Simulation summary

monoclinic Fe9CoPt2 (C2/m, monoclinic), +4.5% biaxial strain in the (001) plane
functional: DFT (PBEsol)
mean atomic volume: 13 Å3/atom

hexagonal LuScH2Br4 (P-62m, hexagonal)
functional: SevenNet-l3i5+D3(BJ) (machine-learned potential)
formation enthalpy: -1.6 eV atom⁻¹

Mo3IrN (Pm-3m)
functional: r²SCAN+SOC
density of states within about 0.2 eV of the Fermi energy: 0.826 states/eV per atom

trigonal BaSr2Ti3O9 (P-3m1, trigonal), +2.4% biaxial strain in the (0001) plane
functional: r2SCAN meta-GGA
hole effective mass mh* harmonically averaged over directions: 1.253 m_0
elastic strain energy: 15.94 meV/atom
average in-plane stress (σxx + σyy)/2 (tensile > 0): 8.736 GPa

tetragonal Li3UO4 (I4/mmm, tetragonal)
functional: HSE06 hybrid DFT
calculated bandgap: 3.4 eV

orthorhombic ordered CoNiSn0.5Ge0.5 (Pmc2_1, orthorhombic)
functional: BEEF-vdW
density of states within about 0.4 eV of the Fermi energy: 0.889 states/eV per atom
near-EF spin polarization: -32.26 %
maximum spin magnetic moment on a single atom: 0.536 μ_B

GaAlPAs (Pmm2), at 6 GPa
functional: M08-SO
calculated Eg^dir: 3.885 eV

rhombohedral ZnIrF6 (R-3, rhombohedral)
functional: SevenNet-0 (machine-learned potential)
remark: without LO-TO splitting
ω_max(Γ): 581 cm-1

TaZn7 (Fm-3m)
functional: HSEsol
mean atomic volume: 15 Å3/atom

orthorhombic Zn4InPbSi2As8 (Amm2, orthorhombic), +2% uniaxial strain along [010]
functional: GAM
mean atomic volume: 26 Å3/atom

C4H4GaI3N2 (P-1), at 4 GPa
functional: r²SCAN+D3(BJ)
calculated Eg^dir: 2.348 eV

CuAl3P2S2 (P-4m2), on the lattice of CuAl3P2Se2
functional: PBEsol+U+SOC
elastic stiffness coefficient c33: 89.99 GPa
elastic stiffness coefficient c44: 47.45 GPa
isotropic Poisson ratio (VRH): 0.230
longitudinal sound speed in the polycrystalline material: 6.401 km s⁻¹
transverse sound velocity vt of the polycrystalline aggregate: 3.789 km s⁻¹
elastic Debye temperature θD: 452.8 K

trigonal ordered W0.5Mo0.5S0.5SeTe0.5 (P3m1, trigonal), +2% biaxial strain in the (0001) plane
functional: BEEF-vdW
mean atomic volume: 23 Å3/atom

Ag (R-3m)
functional: SOGGA
density of states within about 0.2 eV of the Fermi energy: 0.269 states/eV per atom
average vF: 13.30 10⁵ m/s

hexagonal CsVCl3 (P6_3/mmc, hexagonal), +1.5% biaxial strain in the (0001) plane
functional: DFT (PBEsol)
remark: doubtful: the run may have ended in a false, metastable or unconverged electronic or spin state
calculated bandgap: 0.0 eV

orthorhombic Pd3Au2Al (Cmmm, orthorhombic)
functional: DFT (PBEsol)
mean atomic volume: 15 Å3/atom